DFT results

We ran LAK + Landauer transport on the hcp Ru(0001) / 11 atomic planes of N-terminated rock-salt TiN(111) / hcp Ru(0001) junction (listed from the bottom up, matched at 9:7:9 surface cells, strained by up to 1.6%, each crystal's close-packed rows turned from the last one's by 19° then 19°) (remark: the same calculation in r2SCAN missed its lab check on sharp joins of pure metals; an idealized interface) and found that its area-normalized resistance is 2.30 fΩ m², its mean electron reflection probability is 79.8 % and its Landauer conductance per unit cross-sectional area is 0.3464 ×10¹⁵ S/m². We ran transition-state theory on rev-vdW-DF2//r2SCAN+rVV10 on the reaction Ru(PhEt)(Et-chd) → Ru(PhEt)* + Et-chd* (Ru(PhEt)(Et-chd) = (1-ethyl-1,4-cyclohexadiene)(ethylbenzene)ruthenium) at a full inhibitor layer of bis(dimethylamino)dimethylsilane (bound by SiMe2(NMe2)2 → SiC6H17N2* + ½ H2; 1.9 per nm²) on bare Ru(0001) (1.57 nm² cell, gas at 10 Pa) (remark: not checked against measurements; a higher saddle may lie on the way; from a constrained structure, not a true saddle; the inhibitors move aside, over an unknown barrier; with estimated vibrations) and found that its base-10 logarithm of the unimolecular rate constant from the adsorbed state in s⁻¹ at 250 °C is -17.4. We ran ωB97M-V//r2SCAN+rVV10 on the reaction Mg(OiPr)* + Cl* + iPrOH(g) → Mg(OiPr)2* + HCl(g) at a top Mg atom (originally bonded to 5 Cl) on (10-14) facet of MgCl2 (lateral cell area of 1.56 nm²) (remark: not checked against measurements) and found that its reaction energy for uptake of the ligand is 0.30 eV. We ran r2SCAN ΔSCF on r2SCAN+rVV10 geometries on a surface Si atom (bonded to 3 O, and to F of the adsorbate; 1.2 Å below the adsorbate-free surface's top heavy atom) beside reacted hexafluorobutadiene (split into C5H3F5 (with CH3 from the slab, with no bond to the surface) and F (on Si)) on amorphous SiO2 bearing 4.1 silicon-bound CH3 groups per square nanometer (adsorption density 0.69 nm⁻²) (remark: its lab check passed, but had no case like this; one small patch, and a learned potential made the glass; other products may be lower) and found that its Si 2p3/2 binding energy (referenced to the vacuum level of the adsorbate-free surface, calibrated to one measured line) is 108.71 eV, its Si 2p3/2 binding energy shift relative to the substrate peak is 0.62 eV, its initial-state component of the Si 2p3/2 binding energy shift with respect to the substrate line is 0.30 eV and its Si 2p3/2 final-state shift vs. the substrate line is 0.32 eV. We ran PBEsol ΔSCF on r2SCAN+rVV10 geometries on a C atom (in C2H5O2; bonded to H, 2 O and C) of reacted acetic acid (turned into C2H5O2 (with H from the slab, on Si)) on H-terminated Si(110) (one H per top-layer Si atom) (adsorption density 0.80 nm⁻²) (remark: not checked against measurements; other products may be lower) and found that its C 1s binding energy shift relative to C bonded to 2 O and C in gas-phase AcOH is -2.62 eV. We ran scalar-relativistic CCSD(T) on an isolated B⁰–P⁰ atom pair (lowest electronic state found, head-on collision, vs. center-of-mass energy) (remark: not checked against measurements; less sure, as one determinant describes the pair poorly) and found that its internuclear separation at closest approach for E = 3000 eV is 0.1505 Å. We ran r2SCAN on r2SCAN+rVV10 geometries on a freestanding (001)-oriented HfO2 thin film 6 cation layers thick, cut from the ferroelectric orthorhombic Pca2_1 phase (polar axis ∥ c, 1×2 cell (52 Å²), OH⁻ adsorption on the (+) face and H⁺ adsorption on the (−) face, 2 each per cell) (remark: not checked against measurements) and found that its surface formation energy (mean of both faces, relative to the crystal and free H2O at 0 K) is 1.27 J/m^2, its formation energy relative to monoclinic P21/c bulk and gas-phase H2O at 0 K is 408.2 meV per cation and its energy of the parent bulk crystal relative to the bulk monoclinic (P21/c) phase is 61.7 meV per cation. When gaseous In(NMe2)2 (name: bis(dimethylamido)indium) is calculated with CCSD(T)//ωB97X-D3(BJ) (remark: not checked against measurements), the VIE is 7.04 eV, the EA (vertical) is 1.61 eV, the adiabatic electron affinity (EA_a) is 2.05 eV and the vertical detachment energy of the anion is 2.29 eV. When a Ga atom (bonded to 5 O; 3.83 Å from the defect) at an O vacancy holding two H (charge +2; as one H on metal and a hydroxyl; the missing O was bonded to 1 In and 2 Ga; nearest metals Ga at 1.6 Å, In at 2.1 Å, Ga at 2.7 Å, Ga at 3.0 Å and In at 3.2 Å) in amorphous In-Ga oxide (In:Ga = 1:1) is calculated with r²SCAN (remark: such values missed their lab check; a learned potential made the glass), the NQCC C_Q for Ga-71 is -16.0 MHz and the asymmetry parameter of the nuclear quadrupole interaction is 0.75. We ran HISS on a F interstitial (F_{i}) in baddeleyite (ZrO2) (M_tot = 1 μ_B at q = 0, M_tot = 0 μ_B at q = -1, metastable state at q = -1) (remark: this method missed its lab check) and found that its (0/1−) CTL above the VBM is 2.26 eV and its (0/1−) CTL below the CBM is 3.87 eV. We ran r2SCAN+rVV10 on Mo-site Zr paired with a neighbouring Se vacancy in free-standing ML 2H-MoSe2 (remark: a lower bound, as the guest's own compounds aren't counted; not checked against measurements) and found that its formation energy E_f of the neutral defect in the Mo-rich limit, relative to hcp Zr is 0.79 eV and its formation energy E_f of the neutral defect in the Se-rich limit, relative to hcp Zr is -0.24 eV. We ran ωB97M-V//ωB97X-D3(BJ) on gaseous RuClBr3 (name: tribromochlororuthenium) and found that its ground-state spin multiplicity (2S + 1) is 1. When an O atom (bonded to 1 In and 2 Ga at 1.84 to 2.14 Å) (the lower in coupling of 2 such) in amorphous In-Ga-Zn-O (In:Ga:Zn = 1:3:2) (quenched structure 5, no defects) is calculated with r2SCAN with semicore states (remark: such values missed their lab check; a learned potential made the glass), the C_Q(¹⁷O) is 5.92 MHz. When MoOCl4/Cu2O(111), clean surface (coverage 0.81 per nm², reacted: split into MoOCl3 (on Cu and O) and Cl (on Cu), 1 Mo-Cl bond opened) is calculated with HSE06-D3//r2SCAN+rVV10 (remark: not checked against measurements; the surface is metastable, as it has a lower form; other products may be lower), the adsorption energy of the reacted state relative to the gas-phase molecule (negative if exothermic) is -5.05 eV. When gaseous HfMeF2⁻ (singlet, anion of: difluoro(methyl)hafnium) is calculated with ωB97X-D3(BJ), the r(Hf-C) is 2.253 Å, the centre-to-ligand Hf–F distance is 1.950 Å, the smallest angle between Hf–C and Hf–F bonds at the same Hf atom is 115 °, the max. bond angle C-Hf-F is 120 ° and the fluorine–hafnium–fluorine angle is 125 °. We ran optB88-vdW//rev-vdW-DF2 on cleavage of hydrogen from surface-bound SiH2, with SiH and H both staying adsorbed, on tetragonal MoSi2(112) terminated by silicon (remark: not checked against measurements; the surface itself rearranges) and found that its ΔE_rxn (species adsorbed separately) is -0.13 eV.